Simulation summary

We ran LDA on perovskite CaTiO3 with 4 Na for Ca and 4 Nb for Ti in 8 formula units (one quasi-random cell, stress-free) (remark: not checked against measurements; the perovskite cell's tilts and polarity may come from its cation order) and found that its energy relative to 0.5 perovskite CaTiO3 + 0.5 perovskite NaNbO3 is 44.7 meV per formula unit.